Calculated properties

## GeS, free-standing 2D crystal
PBEsol results
VBM depth below vacuum: 4.5 eV

## ScSbSe$_{2}$Te, free-standing 2D crystal, +2% biaxial strain in its plane
rSCAN results
remark: doubtful
VBM depth below vacuum: 6.4 eV

## WAsBr, sheet, +2% biaxial strain in its plane
r2SCAN results
remark: doubtful
VBM depth below vacuum: 6.0 eV

## PbSnBr$_{4}$, free-standing 2D crystal
HSE06@PBE results
VBM depth below vacuum: 7.1 eV

## WMoS$_{4}$, free-standing 2D crystal, +1.5% uniaxial strain in its plane, at right angles to a shortest lattice vector, other dimensions held
HSE06@PBE results
VBM depth below vacuum: 6.0 eV

## NbRhS$_{4}$, free-standing 2D crystal
PBEsol results
VBM depth below vacuum: 5.8 eV

## Bi$_{5}$SbS$_{9}$, free-standing 2D crystal
PBE results
VBM depth below vacuum: 6.2 eV

## PbSe, free-standing 2D crystal, -0.5% uniaxial strain in its plane, at right angles to a shortest lattice vector
LDA results
VBM depth below vacuum: 4.6 eV

## PbPSe$_{3}$, free-standing 2D crystal
r2SCAN results
VBM depth below vacuum: 5.9 eV

## SnSe$_{2}$, free-standing 2D crystal
r2SCAN results
VBM depth below vacuum: 6.4 eV

## Bi$_{2}$As$_{2}$SeTe$_{5}$, free-standing 2D crystal, on the lattice of Bi2Sb2SeTe5
HSE06 results
remark: doubtful
VBM depth below vacuum: 5.4 eV

## SnGeBi$_{4}$Te$_{8}$, free-standing 2D crystal
PBEsol results
remark: doubtful
VBM depth below vacuum: 5.1 eV

## InGaTe2, sheet
HSE03 results
remark: doubtful
VBM depth below vacuum: 5.7 eV

## CoPS4, sheet
HSE06 results
VBM depth below vacuum: 6.5 eV

## GaBCO, free-standing 2D crystal, on the lattice of AlBCO
HSE06 results
remark: doubtful
VBM depth below vacuum: 6.9 eV

## CdCl$_{2}$, free-standing 2D crystal
PBE results
VBM depth below vacuum: 8.0 eV